Simulation summary

1. SiCl$_{2}$CH$_{3}$/NiSi$_{2}$(111) (Si-terminated): rev-vdW-DF2 shortest bond from adsorbate Si to surface Si 2.35 Å, C-H bond length within the adsorbate 1.10 Å, C-Si bond length within the adsorbate 1.86 Å, Si-Cl bond length within the adsorbate 2.08 Å
2. Co/Si-terminated CoSi$_{2}$(110) with adsorbed SiH$_{2}$SiH$_{2}$: rev-vdW-DF2 shortest bond from adsorbate Si to surface Si 2.34 Å, shortest bond from adsorbate Si to surface Co 2.34 Å, shortest bond from adsorbate H to surface Co 1.60 Å, longest Si-H bond length within the adsorbate 1.74 Å, Si-Si bond length within the adsorbate 2.37 Å
3. SiCl$_{3}$I* on Si-terminated HfSi(210) (cell axes b < c < a): rev-vdW-DF2 (remark: an adsorbate has partly split) shortest bond from adsorbate Si to surface Si 2.47 Å, shortest bond from adsorbate Cl to surface Hf 2.52 Å, shortest bond from adsorbate I to surface Hf 2.83 Å, longest Cl-Si bond length within the adsorbate 2.38 Å, Si-I bond length within the adsorbate 2.96 Å
4. SiH$_{2}$CH$_{3}$ on the Si-terminated tetragonal MoSi$_{2}$(112) surface at an initial F coverage of 14.5 atoms/nm², supercell area of 1.24 nm²: rev-vdW-DF2 (remark: the surface itself rearranges; the layer has a lower arrangement that the search missed; may include a further rebuilding of the surface) shortest bond from adsorbate Si to surface Si 2.44 Å, longest C-H bond length within the adsorbate 1.10 Å, C-Si bond length within the adsorbate 1.87 Å, Si-H bond length within the adsorbate 1.49 Å
5. SiH$_{2}$SiH$_{2}$* on Si-terminated PtSi(011) (setting with b < a < c): rev-vdW-DF2 shortest bond from adsorbate Si to surface Si 2.35 Å, Si-H bond length within the adsorbate 1.50 Å, Si-Si bond length within the adsorbate 2.38 Å
6. ring-closed CH(SiH)CHCHCHCH adsorbed on the silicon-terminated (10$\bar{1}$2) face of TaSi$_{2}$: rev-vdW-DF2 shortest bond from adsorbate Si to surface Si 2.45 Å, shortest bond from adsorbate Si to surface Ta 2.60 Å, shortest bond from adsorbate H to surface Ta 1.88 Å, shortest bond from adsorbate C to surface Si 2.04 Å, Si-H bond length within the adsorbate 1.79 Å, Si-C bond length within the adsorbate 1.93 Å
7. SiCH3 adsorbed on Si-terminated ZrSi2(021) (axes c < a < b): rev-vdW-DF2 shortest bond from adsorbate Si to surface Si 2.42 Å, shortest bond from adsorbate Si to surface Zr 2.96 Å, C-H bond length within the adsorbate 1.10 Å, C-Si bond length within the adsorbate 1.89 Å
8. SiBrCH$_{3}$/Mo$_{3}$Si(110) (Si-terminated): rev-vdW-DF2 (remark: some starts fell apart, so it may be short-lived) shortest bond from adsorbate Si to surface Si 2.36 Å, shortest bond from adsorbate Si to surface Mo 2.46 Å, shortest bond from adsorbate Br to surface Mo 2.82 Å, C-H bond length within the adsorbate 1.10 Å, C-Si bond length within the adsorbate 1.88 Å, Si-Br bond length within the adsorbate 2.42 Å